Simulation summary

Y4AsBiSb2 (space group Cmmm, no. 65), -2.4% biaxial strain in the (001) plane / r²SCAN / lowest optical phonon frequency at Γ (imaginary shown as negative) 66.96 cm-1
Fe2Si (space group P-3m1, no. 164), +1% biaxial strain in the (0001) plane / SevenNet-l3i5 (machine-learned potential) / lowest optical phonon frequency at Γ (imaginary shown as negative) 145.1 cm-1